DFT results

Task: estimate the PBE result for SrMnAsBi [I4/mmm, #139].
Answer: largest on-site spin moment 3.648 μB

Q: What does PBE give for Fe5W3 [Im-3m] (on the lattice of Mo5W3)?
A: The net magnetization is 1.36 μB/atom.

Q: What does MACE-MPA-0 (machine-learned potential) give for barium tin zirconium oxide (BaSnZr2O6) [Cmcm, #63]?
A: The bulk modulus is 130 GPa.

Task: estimate the PET-OMat-S (machine-learned potential) result for ordered W0.5Mo1.5AgPt [Pmm2, #25].
Answer: E_f 0.15 eV atom⁻¹

Task: estimate the PBE result for tetragonal palladium(II) fluoride.
Answer: density of electronic states g(E) within roughly 0.2 eV on either side of the Fermi level 0.777 states/eV per atom

Task: estimate the MACE-MPA-0 (machine-learned potential) result for Ge2STe [R3m] (+0.5% biaxial strain in the (10-10) plane).
Answer: E(ε) − E(0) 0.139 meV atom⁻¹ and average in-plane stress (tensile positive) 0.201 GPa

Q: What does PET-OMAD-S (machine-learned potential) give for Ti2CuZnSi4 [P-4m2] (+3.6% biaxial strain in the (110) plane)?
A: The E(ε) − E(0) is 26.80 meV atom⁻¹ and the average in-plane stress (tensile positive) is 8.195 GPa.

Q: What does PBEsol give for ZnSnO3 (zinc metastannate) [R32, #155] (at 7.5 GPa) (remark: without LO-TO splitting)?
A: The highest phonon wavenumber at q = 0 (without LO–TO splitting) is 677 cm-1.